Computed values

| Formula | Functional | Remark | Result |
|---|---|---|---|
| single-layer PtSe2 in contact with Ag(110) | r²SCAN+rVV10 | - | unrelaxed work of separation 0.900 J/m²; spacing 2.397 Å; work function of the contact 4.175 eV; change of vacuum level on adding the sheet 0.582 eV |
| cubic AlAs(110)/cubic GaAs(110) interface | r²SCAN+rVV10 | - | work of separation 1.84 J/m²; shortest distance across 2.45 Å; interface dipole -0.10 eV |
| In0.25Al0.75As0.9375P0.0625–In0.375Al0.625As0.5P0.5 heterointerface, pseudomorphic on GaAs0.6875Sb0.3125(001) | HSE06 + spin-orbit coupling | - | electron barrier from the first layer into the second -0.051 eV; hole barrier from the first layer into the second 0.094 eV; computed first layer's gap 1.878 eV; computed second layer's gap 1.921 eV |
| a-ZrO2 with a Ta3Lu metal gate | r²SCAN | a learned potential made the glass | work function of the parted electrode 3.401 eV; unrelaxed work of separation 3.599 J/m² |
| a-HfO2 with a crystalline W3TaN4 metal gate, interfacial oxygen 2 nm⁻² | r²SCAN | a learned potential made the glass; this method failed its lab check | effective work function 5.112 eV |
| a-Al2O3 with a largely disordered IrY metal gate, interfacial oxygen 2 nm⁻² | r²SCAN | a learned potential made the glass | work function of the parted electrode 3.194 eV; unrelaxed work of separation 3.537 J/m² |
| Sc3Si5/Si(111) Schottky contact, with segregated Ge | r²SCAN with HSE06 band edges | this method failed its lab check | electron barrier 0.15 eV; hole barrier 0.96 eV |
| film of cubic GaP(111)A on cubic GaAs(111)B, coincidence cell 4 | r²SCAN+rVV10 | not checked against measurements | valence offset (film less substrate) -0.44 eV; conduction offset (film less substrate) 0.41 eV |
| cubic SrF2(110)/cubic Ho2O3(110) interface | r²SCAN+rVV10 | - | work of separation 1.07 J/m²; shortest distance across 2.21 Å; interface dipole -0.42 eV |
| Sr(111)/antifluorite-type Li2O(110) | r²SCAN+rVV10 | - | spacing 2.35 Å |
| amorphous SiO2/largely crystalline HfO2 with an oxide layer of 75% Zr and 25% Sr | r²SCAN | a learned potential made the glass | threshold shift -0.429 V; added thickness 2.624 Å; energy per cation from its crystalline oxide -0.034 eV |
| orthorhombic SiS2(110)/orthorhombic GeS(100) interface | r²SCAN+rVV10 | - | work of separation 0.19 J/m²; shortest distance across 3.29 Å; interface dipole -0.10 eV |
| film of orthorhombic KO(111) on hexagonal CuI(10-10) | r²SCAN+rVV10 with HSE06 band edges | - | valence offset (film less substrate) 0.12 eV; conduction offset (film less substrate) 1.76 eV |
| single-layer BiOBr in contact with TiN(110) | r²SCAN+rVV10 | the sheet didn't stay whole | unrelaxed work of separation 1.087 J/m²; spacing 2.528 Å; work function of the contact 3.079 eV; change of vacuum level on adding the sheet 1.081 eV |
| Im-3m Ta(110) on P-4m2 CdZnTe2(100) [zincblende (110)] | r²SCAN+rVV10 | this method failed a lab check: work of separation | work of separation 2.04 J/m² |
| film of cubic CuI(100) on cubic CdSe(100), coincidence cell 3 | r²SCAN+rVV10 | not checked against measurements | valence offset (film less substrate) 1.61 eV; conduction offset (film less substrate) 2.22 eV |